First-principles data

crystal & space group & theory & result \\
\hline
BeSiAsP & Cc & r2SCAN meta-GGA & per-axis rms displacement of Be atoms from equilibrium at 298 K 0.087 Å; per-axis rms displacement of Si atoms from equilibrium at 298 K 0.073 Å; per-axis rms displacement of As atoms from equilibrium at 298 K 0.072 Å; per-axis rms displacement of P atoms from equilibrium at 298 K 0.073 Å \\
CoPd2Te2 & Ibam & r2SCAN meta-GGA & atomic volume 18.4 Å3/atom \\
MgZn2-type DyMg2 & - & r2SCAN meta-GGA & room-temperature resistivity 48.0 uOhm cm \\
AgZn2InS4 & I-42m & r²SCAN with spin–orbit coupling & S (undoped, 900 K) -579 μV/K \\